Computed values

Formula & Case & Functional & Remark & Result \\
\hline
amorphous Ga-Zn oxide (Ga:Zn = 1:5) & Zn atom (bonded to 4 O; 3.71 Å from the defect) at interstitial H (charge +1; as a hydroxyl; nearest metals Ga at 2.3 Å, Zn at 2.6 Å, Ga at 2.7 Å, Zn at 2.9 Å and Zn at 3.1 Å) & HSE06 on r²SCAN geometries & such values missed their lab check; a learned potential made the glass & quadrupole coupling C_Q of ⁶⁷Zn 14.7 MHz \\
amorphous phase of In-Ga-Zn-O with 4:2:3 cation stoichiometry & Zn atom (bonded to 4 O; 2.82 Å from the defect) at an O vacancy holding two H (charge +2; as one H on metal and a hydroxyl; the missing O was bonded to 3 In; nearest metals In at 2.1 Å, In at 2.5 Å, Zn at 2.8 Å, In at 2.9 Å and Zn at 3.4 Å) & HSE06 on r²SCAN geometries & such values missed their lab check; a learned potential made the glass & quadrupole coupling C_Q of ⁶⁷Zn -20.2 MHz \\
amorphous phase of In-Ga-Zn-O with 1:3:6 cation stoichiometry & Zn atom (bonded to 4 O; to 5 O without the defect; 2.18 Å from the defect) at an O vacancy (charge +2; the missing O was bonded to 4 Zn; nearest metals Zn at 2.2 Å, Zn at 2.3 Å, Zn at 2.5 Å, Zn at 2.6 Å and Zn at 2.7 Å) & LAK on r²SCAN geometries & such values missed their lab check; a learned potential made the glass & quadrupole coupling C_Q of ⁶⁷Zn 33.6 MHz \\
amorphous In-Ga-Zn oxide (In:Ga:Zn = 1:1:2) & Zn atom (neighbours O at 1.89, 1.91 and 1.98 Å; H at 1.67 Å; nearest metal Zn at 3.06 Å; 1.67 Å from the defect) at interstitial H (charge -1; as H on metal; nearest metals Zn at 1.7 Å, In at 1.9 Å, Zn at 2.7 Å, Ga at 2.9 Å and Zn at 3.4 Å) & HSE06 on r²SCAN geometries & such values missed their lab check; a learned potential made the glass; usually not the lowest form at this charge; includes a lasting rearrangement of the glass & quadrupole coupling C_Q of ⁶⁷Zn 34.8 MHz; field-gradient asymmetry η 0.76 \\
am-InGaZnO$_4$ & Zn atom (bonded to 4 O at 1.84 to 2.06 Å), defect-free quenched configuration #1 & r²SCAN with semicore states & such values missed their lab check; a learned potential made the glass & quadrupole coupling C_Q of ⁶⁷Zn -28.4 MHz \\
amorphous phase of In-Ga-Zn-O with 1:3:2 cation stoichiometry & Zn atom (bonded to 4 O at 1.91 to 2.03 Å), defect-free quenched configuration #7 & r²SCAN with semicore states & such values missed their lab check; a learned potential made the glass & quadrupole coupling C_Q of ⁶⁷Zn -16.3 MHz \\
amorphous phase of In-Ga-Zn-O with 2:1:2 cation stoichiometry & Zn atom (bonded to 4 O; 2.78 Å from the defect) at interstitial H (charge -1; as a hydroxyl; nearest metals Ga at 2.3 Å, In at 2.4 Å, Zn at 2.7 Å, In at 2.7 Å and Zn at 2.8 Å) & LAK on r²SCAN geometries & such values missed their lab check; a learned potential made the glass; it may ionize in a larger cell; metals trap two of the electrons, and in HSE06 such forms are almost never as stable as charge +1 & quadrupole coupling C_Q of ⁶⁷Zn -15.5 MHz \\
amorphous phase of In-Ga-Zn-O with 4:1:1 cation stoichiometry & Zn atom (bonded to 4 O; 2.48 Å from the defect) at interstitial H (charge -1; as a hydroxyl; nearest metals In at 2.4 Å, Zn at 2.5 Å, In at 2.5 Å, In at 2.8 Å and In at 2.9 Å) & r2SCAN meta-GGA & such values missed their lab check; a learned potential made the glass; metals trap two of the electrons, and in HSE06 such forms are almost never as stable as charge +1; includes a lasting rearrangement of the glass & quadrupole coupling C_Q of ⁶⁷Zn 32.1 MHz; field-gradient asymmetry η 0.78 \\